Calculated properties

(101) surface of α-cristobalite SiO2 with 4.9 Q³ silanols/nm², band of the symmetric C-H stretch of CH3 bonded to Si (3 modes per cell) at the reacting site before the step O-SiMe3* + AlMe2(OiPr) → O-AlMe(OiPr)* + SiMe4 (earlier: SiMe3(NMe2) binds at O-H and loses NMe2 as HNMe2), lateral cell size 1.6 nm²
functional: r2SCAN+rVV10
remark: not checked against measurements
IIR per cell (E ⊥ surface): 2.1 km/mol

MgZnO2 (Pmc21) with Al on 3.12% of the Mg sites (6.6×10²⁰ cm⁻³), ordered alloy, periodic array of neutral dopants, at the undoped r2SCAN lattice, no spin-orbit coupling
functional: TASK on r2SCAN geometries
remark: not checked against measurements
Fermi-surface band velocity as a fraction of the undoped band's, corrected for folding by the dopant superlattice: 1
spectral weight retained by the unfolded band at EF: 98 %
site-projected band weight on Al (Fermi surface): 0.6 %
fraction of the band on the replaced host atom prior to doping, at the Fermi surface: 0.3 %

nickel monosilicide in Pnma, Sb impurity, rich limits from the elemental reference phases or the onset of spontaneous vacancy formation, neglecting secondary compound phases
functional: RPBE on r2SCAN geometries
remark: the same calculation in r2SCAN missed its lab check; this route is in doubt
Q (V_Si mechanism, equilibrium, Ni-rich, from the most stable site): 1.46 eV
Q (V_Si mechanism, equilibrium, Si-rich, from the most stable site): 2.38 eV

amorphous InGaO_x (In/Ga = 3/1), O atom (bonded to 4 In; 3.66 Å from the defect) at interstitial H (charge -1; as a hydroxyl; nearest metals In at 2.5 Å, In at 2.6 Å, In at 2.8 Å, In at 3.0 Å and In at 3.3 Å)
functional: r²SCAN
remark: not checked against measurements; a learned potential made the glass; it may ionize in a larger cell; metals trap two of the electrons, and in HSE06 such forms are almost never as stable as charge +1; without the cell's charged background, about 0.2 eV higher per unit of positive charge; with the core hole its sign may differ
O 1s binding energy shift without final-state effects, relative to the O average in the defect-free film: -0.06 eV
O 1s binding energy shift in the initial-state approximation, relative to the same atom without the defect: -0.56 eV